First-principles data

Task: estimate the HSE06 result for the Al_Zr–N_O center in monoclinic zirconium dioxide (space group P21/c, monoclinic) (charge -1, spin 1/2, on the O site with 3 Zr at a mean 2.09 Å, about C1 symmetry, nucleus: Zr with 6 O at 2.04 to 2.29 Å and 1 N at 2.20 Å, 2.2 Å from the atom with the most spin) (remark: this charge is never the stable one; the isotropic part lacks core polarization).
Answer: ⁹¹Zr anisotropic hyperfine coupling constant b (A∥ = a + 2b) -1.22 MHz